DFT results

Q: What does WC give for tetragonal Y2VPO8 (space group I-4m2) (remark: doubtful: it includes the strain energy of another functional's geometry)?
A: The excess enthalpy over a mechanical mixture of I41/amd YPO4 and I41/amd YVO4 is 6.799 meV atom⁻¹.